Cu<sub>3</sub>S<sub>3</sub>TeV (R3m, #160) was studied in r2SCAN, where its D<sub>calc</sub> equals 4.64 g cm⁻³, its energy above the lowest-energy combination of other phases equals -3 meV atom⁻¹ and its cohesive energy (E<sub>coh</sub>) equals 4.05 eV atom⁻¹.
Within r2SCAN, Nb4MoFeB2 (I4/mcm) is found to have a D<sub>calc</sub> of 8.18 g cm⁻³, an energy above the lowest-energy combination of other phases of 98 meV atom⁻¹, a cohesive energy (E<sub>coh</sub>) of 6.43 eV atom⁻¹ and a total density of states (TDOS) at E<sub>F</sub> of 0.59 per eV per atom.
Within r2SCAN, NbRu (P4/mmm, #123) is found to have a D<sub>calc</sub> of 10.21 g cm⁻³, a cohesive energy (E<sub>coh</sub>) of 6.59 eV atom⁻¹ and a total density of states (TDOS) at E<sub>F</sub> of 1.12 per eV per atom.
Within r2SCAN, Ca<sub>2</sub>Pd<sub>6</sub>Zn<sub>11</sub> (R-3m, #166) is found to have a D<sub>calc</sub> of 7.88 g cm⁻³, a cohesive energy (E<sub>coh</sub>) of 2.83 eV atom⁻¹ and a total density of states (TDOS) at E<sub>F</sub> of 0.33 per eV per atom.
CrKO<sub>2</sub> (R3m, #160) was studied in r2SCAN, where its D<sub>calc</sub> equals 4.26 g cm⁻³, its energy above the lowest-energy combination of other phases equals 24 meV atom⁻¹ and its cohesive energy (E<sub>coh</sub>) equals 4.63 eV atom⁻¹.
NaPb2IO6 (Fm-3m) was studied in r2SCAN, where its D<sub>calc</sub> equals 8.06 g cm⁻³, its energy above the lowest-energy combination of other phases equals 31 meV atom⁻¹ and its cohesive energy (E<sub>coh</sub>) equals 3.54 eV atom⁻¹.
CrIr (P4/mmm, #123) was studied in PBE, where its D<sub>calc</sub> equals 14.54 g cm⁻³, its energy above the lowest-energy combination of other phases equals 285 meV atom⁻¹, its cohesive energy (E<sub>coh</sub>) equals 5.68 eV atom⁻¹ and its total density of states (TDOS) at E<sub>F</sub> equals 1.06 per eV per atom.
When UO2(O2)·4H2O (C2/c) is measured, the density is 3.64 g/cm³ (studtite, calculated from lattice constants, X-ray cell). UO<sub>2</sub>(O<sub>2</sub>)·4H<sub>2</sub>O (C2/c, #15) was studied in r2SCAN, where its D<sub>calc</sub> equals 3.74 g cm⁻³, its energy above the lowest-energy combination of other phases equals 18 meV atom⁻¹ and its cohesive energy (E<sub>coh</sub>) equals 4.24 eV atom⁻¹.
MnO<sub>4</sub>Si (Cmmm, #65) was studied in r2SCAN+U, where its D<sub>calc</sub> equals 4.78 g cm⁻³ and its energy above the lowest-energy combination of other phases equals 91 meV atom⁻¹.
In experiments on VF3 (R-3c), the density is 3.36 g/cm³ (293 K, pyknometry). Within r2SCAN, VF3 (Fd-3m) is found to have a D<sub>calc</sub> of 2.58 g cm⁻³.
RbH2I2 (P-4m2) was studied in r2SCAN, where its D<sub>calc</sub> equals 3.68 g cm⁻³, its energy above the lowest-energy combination of other phases equals 21 meV atom⁻¹ and its cohesive energy (E<sub>coh</sub>) equals 2.27 eV atom⁻¹.
Li<sub>2</sub>Mn<sub>3</sub>O<sub>4</sub> (R-3m, #166) was studied in r2SCAN, where its D<sub>calc</sub> equals 4.56 g cm⁻³ and its cohesive energy (E<sub>coh</sub>) equals 4.59 eV atom⁻¹.
Within r2SCAN, BiPb<sub>2</sub>Pd (Cmce, #64) (non-spin-polarized) is found to have a D<sub>calc</sub> of 11.36 g cm⁻³, a cohesive energy (E<sub>coh</sub>) of 3.14 eV atom⁻¹ and a total density of states (TDOS) at E<sub>F</sub> of 0.57 per eV per atom.
CaF<sub>6</sub>LiSc (P-31c, #163) was studied in r2SCAN, where its D<sub>calc</sub> equals 2.95 g cm⁻³, its energy above the lowest-energy combination of other phases equals 18 meV atom⁻¹ and its cohesive energy (E<sub>coh</sub>) equals 5.44 eV atom⁻¹.
CdV2O5Cl2 (C2/m) was studied in r2SCAN+rVV10, where its D<sub>calc</sub> equals 3.70 g cm⁻³, its energy above the lowest-energy combination of other phases equals 38 meV atom⁻¹ and its cohesive energy (E<sub>coh</sub>) equals 4.95 eV atom⁻¹.
Within PBE, O3-NaCoO2 (R-3m) is found to have a D<sub>calc</sub> of 4.90 g cm⁻³, an energy above the lowest-energy combination of other phases of -12 meV atom⁻¹ and a cohesive energy (E<sub>coh</sub>) of 4.39 eV atom⁻¹.
NaGe3P3 (Pmc21) was studied in r2SCAN, where its D<sub>calc</sub> equals 3.48 g cm⁻³, its energy above the lowest-energy combination of other phases equals -20 meV atom⁻¹ and its cohesive energy (E<sub>coh</sub>) equals 3.49 eV atom⁻¹.
CdS<sub>2</sub>Zn (I-42d, #122) was studied in r2SCAN, where its D<sub>calc</sub> equals 4.51 g cm⁻³, its energy above the lowest-energy combination of other phases equals 8 meV atom⁻¹ and its cohesive energy (E<sub>coh</sub>) equals 3.00 eV atom⁻¹.
Within r2SCAN, B<sub>2</sub>Co<sub>3</sub>Ta (P6/mmm, #191) is found to have a D<sub>calc</sub> of 10.88 g cm⁻³, an energy above the lowest-energy combination of other phases of 93 meV atom⁻¹, a cohesive energy (E<sub>coh</sub>) of 6.08 eV atom⁻¹ and a total density of states (TDOS) at E<sub>F</sub> of 0.44 per eV per atom.
Within r2SCAN, Al<sub>5</sub>Eu<sub>2</sub>Lu<sub>4</sub> (I4/mmm, #139) is found to have a D<sub>calc</sub> of 7.20 g cm⁻³, an energy above the lowest-energy combination of other phases of 36 meV atom⁻¹, a cohesive energy (E<sub>coh</sub>) of 3.96 eV atom⁻¹ and a total density of states (TDOS) at E<sub>F</sub> of 0.46 per eV per atom.
CeCu2Si2 (I4/mmm) was studied in r2SCAN, where its D<sub>calc</sub> equals 6.55 g cm⁻³, its cohesive energy (E<sub>coh</sub>) equals 4.83 eV atom⁻¹ and its total density of states (TDOS) at E<sub>F</sub> equals 0.42 per eV per atom.
Experiment gives O2Os (P42/mnm) a density of 11.37 g/cm³ (294.55 K, brown form). Within PBEsol, O<sub>2</sub>Os (C2/m, #12) is found to have a D<sub>calc</sub> of 11.92 g cm⁻³ and a total density of states (TDOS) at E<sub>F</sub> of 0.57 per eV per atom.
Experimentally, AsFe (Pnma) has a density of 7.83 g/cm³ (298 K). Within r2SCAN, zinc-blende AsFe is found to have a D<sub>calc</sub> of 5.14 g cm⁻³, an energy above the lowest-energy combination of other phases of 320 meV atom⁻¹, a cohesive energy (E<sub>coh</sub>) of 3.55 eV atom⁻¹ and a total density of states (TDOS) at E<sub>F</sub> of 0.05 per eV per atom.
Within r2SCAN, KMoSe<sub>2</sub> (Cmmm, #65) (non-spin-polarized) is found to have a D<sub>calc</sub> of 4.49 g cm⁻³, a cohesive energy (E<sub>coh</sub>) of 3.71 eV atom⁻¹ and a total density of states (TDOS) at E<sub>F</sub> of 0.085 per eV per atom.
CsI<sub>5</sub>Tl<sub>4</sub> (Cmcm, #63) was studied in r2SCAN+rVV10, where its D<sub>calc</sub> equals 6.47 g cm⁻³, its energy above the lowest-energy combination of other phases equals 25 meV atom⁻¹ and its cohesive energy (E<sub>coh</sub>) equals 2.66 eV atom⁻¹.
In the lab, Al2CdSe4 (I-4) shows a density of 4.54 g/cm³ (tetragonal, chalcopyrite type, calculated from X-ray cell). Within PBE, defect chalcopyrite Al<sub>2</sub>CdSe<sub>4</sub> (I-4, #82) is found to have a D<sub>calc</sub> of 4.28 g cm⁻³, an energy above the lowest-energy combination of other phases of -22 meV atom⁻¹ and a cohesive energy (E<sub>coh</sub>) of 3.40 eV atom⁻¹.
Within r2SCAN, F<sub>6</sub>GaK<sub>2</sub>Li (Fm-3m, #225) is found to have a D<sub>calc</sub> of 3.59 g cm⁻³, an energy above the lowest-energy combination of other phases of -46 meV atom⁻¹ and a cohesive energy (E<sub>coh</sub>) of 4.26 eV atom⁻¹.
Within r2SCAN, HTi (P-42m, #111) is found to have a D<sub>calc</sub> of 4.08 g cm⁻³, a cohesive energy (E<sub>coh</sub>) of 3.90 eV atom⁻¹ and a total density of states (TDOS) at E<sub>F</sub> of 0.434 per eV per atom.
Within r2SCAN, BaH<sub>5</sub>IrSr (P-4m2, #115) is found to have a D<sub>calc</sub> of 5.76 g cm⁻³, an energy above the lowest-energy combination of other phases of 16 meV atom⁻¹ and a cohesive energy (E<sub>coh</sub>) of 3.50 eV atom⁻¹.
Within r2SCAN, B<sub>6</sub>Mg<sub>3</sub>Mo<sub>2</sub> (Cmmm, #65) is found to have a D<sub>calc</sub> of 4.78 g cm⁻³, a cohesive energy (E<sub>coh</sub>) of 5.04 eV atom⁻¹ and a total density of states (TDOS) at E<sub>F</sub> of 0.36 per eV per atom.
Within r2SCAN, GdLuO<sub>4</sub>Yb (Cmc2<sub>1</sub>, #36) is found to have a D<sub>calc</sub> of 9.77 g cm⁻³, an energy above the lowest-energy combination of other phases of 68 meV atom⁻¹ and a cohesive energy (E<sub>coh</sub>) of 6.65 eV atom⁻¹.
La$_{6}$Pb$_{2}$CN (Fm$\bar{3}$m, cubic) was studied in r2SCAN, where its D<sub>calc</sub> equals 7.59 g cm⁻³, its energy above the lowest-energy combination of other phases equals -2 meV atom⁻¹, its cohesive energy (E<sub>coh</sub>) equals 5.00 eV atom⁻¹ and its total density of states (TDOS) at E<sub>F</sub> equals 0.58 per eV per atom.